Calculated properties

According to RPBE on r2SCAN geometries, Fe on N's site in Ta2N (P-31m) (the lowest of the inequivalent sites) (remark: not checked against measurements) has a solution energy (against bulk Fe and N2) of 5.45 eV.
At the RPBE on r2SCAN geometries level, Ta_Hf in hafnium metal (Hf) (P6₃/mmc) (remark: not checked against measurements) shows a solution energy (against bulk Ta) of 0.59 eV.
At the RPBE on r2SCAN geometries level, Ag_Ni in dinickel silicide (Ni₂Si) (Pnma) (most favorable crystallographically distinct site) (remark: not checked against measurements) shows a solution energy (against bulk Ag and bulk Ni) of 1.89 eV.
At the RPBE on r2SCAN geometries level, Mg_Mo in molybdenum monophosphide (MoP) (P6̄m2) (remark: not checked against measurements) shows a solution energy (against bulk Mg and bulk Mo) of 1.56 eV.